Calculated properties

DFT (r2SCAN) run on Mg3CdHg2S6 in C2/m, #12 (remark: doubtful: it includes the strain energy of another functional's geometry) finished: excess enthalpy over a mechanical mixture of R-3m MgHgS2 and R-3m MgCdS2 = -1.566 meV per atom